DFT results

Al₄Pd₁₁Pt [Amm2] / WC (remark: doubtful: it includes the strain energy of another functional's geometry) / ΔH_mix relative to Pt₃Al (P4/mbm) and Pd₃Al (P4/mbm): -3.014 meV/atom